Calculated properties

SiH<sub>2</sub>I<sub>2</sub> adsorbed at 1.3 iPr-amd nm⁻² precoverage on the Si-terminated CoSi<sub>2</sub>(111) surface, 1.49 nm² cell, iPr-amd: N,N'-diisopropylacetamidinate by rev-vdW-DF2 (remark: this method missed its lab check on clean surfaces; the clean surface's cell may differ in width) -> adsorption energy penalty vs. the clean surface (positive = weaker binding) 0.00 eV
MoO2(acac)2 adsorbed on Mo(321) precovered with 7.8 O per nm², 1.67 nm² cell, acac: acetylacetonate by RPBE//rev-vdW-DF2 (remark: the same calculation in rev-vdW-DF2 missed its lab check on clean surfaces; an adsorbed state may be short-lived; it binds differently on the clean surface) -> adsorption energy penalty vs. the clean surface (positive = weaker binding) 2.71 eV
CH3CHI adsorbed on Ru(0001) precovered with 1.9 (EtCp) per nm², 1.59 nm² cell by RPBE//rev-vdW-DF2 (remark: the same calculation in rev-vdW-DF2 missed its lab check on clean surfaces; the clean surface's cell may differ in width) -> adsorption energy penalty vs. the clean surface (positive = weaker binding) 0.31 eV
H_ad on Cp/Ir(111) with a Cp surface density of 1.2 nm⁻², 1.61 nm² cell by r²SCAN+rVV10//rev-vdW-DF2 (remark: the same calculation in rev-vdW-DF2 missed its lab check on clean surfaces; the clean surface's cell may differ in width) -> adsorption energy penalty vs. the clean surface (positive = weaker binding) 0.04 eV
WCl5 adsorbed on Si-terminated tetragonal WSi2(112) precovered with 4.8 CH3 per nm², 1.24 nm² cell by optB88-vdW//rev-vdW-DF2 (remark: the same calculation in rev-vdW-DF2 missed its lab check on clean surfaces; an adsorbed state may be short-lived; it binds differently on the clean surface) -> adsorption energy penalty vs. the clean surface (positive = weaker binding) 2.05 eV
Ni(CH2CHCH2)Cp adsorbed on Ni-terminated δ-Ni2Si(100) (axes b < a < c) precovered with 7.6 H per nm², 1.05 nm² cell by r²SCAN+rVV10//rev-vdW-DF2 (remark: the same calculation in rev-vdW-DF2 missed its lab check on clean surfaces; it binds differently on the clean surface) -> adsorption energy penalty vs. the clean surface (positive = weaker binding) 1.30 eV
atomic O on Rh (111) pre-dosed with Me-amd at 2.5 nm⁻², 1.57 nm² cell, Me-amd: N,N'-dimethylacetamidinate by RPBE//rev-vdW-DF2 (remark: the same calculation in rev-vdW-DF2 missed its lab check on clean surfaces; the clean surface's cell may differ in width) -> adsorption energy penalty vs. the clean surface (positive = weaker binding) 0.01 eV
Al(C2H5)3 adsorbed on Al-terminated γ-TiAl(110) precovered with 8.8 CH3 per nm², 1.37 nm² cell by rev-vdW-DF2 (remark: this method missed its lab check on clean surfaces; the surface itself rearranges; an adsorbed state may be short-lived; it may split as it lands; the layer has a lower arrangement that the search missed; the search may have missed a lower arrangement of the layer; may include a further rebuilding of the surface; the layer is metastable; it binds differently on the clean surface) -> adsorption energy penalty vs. the clean surface (positive = weaker binding) 0.28 eV